DFT results

## α-nitrate of potash
DFT (PBEsol) results
remark: of the electrons alone, at long wavelengths
n: 1.46
n_max − n_min: 0.172
measured: refractive index 1.335 (at 589 nm, lower of two listed indices), size of the birefringence 0.172 (niter, single crystal, at 589 nm)

## cubic cadmium thioindate
r2SCAN0 results
remark: of the electrons alone, at long wavelengths
n: 2.40
n_max − n_min: 0.000
measured: refractive index 2.55

## cubic Sc2O3 in Ia-3
BLYP results
remark: of the electrons alone, at long wavelengths
n: 2.13
n_max − n_min: 0.000
measured: refractive index 1.964 (cubic)

## fergusonite lanthanum orthoniobate in C2/c
DFT-LDA results
remark: of the electrons alone, at long wavelengths
n: 2.24
n_max − n_min: 0.126
measured: refractive index 2.077 (fergusonite, single crystal, least principal value)